{"formula": "LaPbSiZn3", "sg": "P63/mmc, no. 194", "xc": "DFT-r2SCAN", "remark": "doubtful: the cell and its end members may not have kept one structure", "E_mix (ref. LaZn3Si2 and LaZn3Pb2, both P6/mmm) [meV per atom]": 72.25}
{"formula": "La2Zn6PbSi3", "sg": "P-6m2", "xc": "revTPSS", "remark": "doubtful: it includes the strain energy of another functional's geometry", "E_mix (ref. LaZn3Si2 and LaZn3Pb2, both P6/mmm) [meV per atom]": 27.26}